First-principles data

| Compound | Space group | System | Method | κ_L along c at room temperature (r2SCAN-BTE) [W/m-K] |
|---|---|---|---|---|
| LiCu3Ge2O6 | C2/m | temperature: 300 | r²SCAN | 35.49 |